crystal & case & theory & entropy change from the isolated reactants at 298 K and 1 bar [J/(mol K)] & r(Ru–N) for the extra bond linking the two reactants [angstrom] & bond order (Mayer) of the additional Ru···N bonding interaction between the reactants & Hirshfeld charge of the first reactant fragment [e] \\
\hline
entrance-channel complex of the gas-phase oxygen transfer Ru(CO)3 + N2O → RuO(CO)3 + N2 & S = 0 & ωB97X-D3(BJ) & -147.8 & 2.11 & 0.16 & -0.11 \\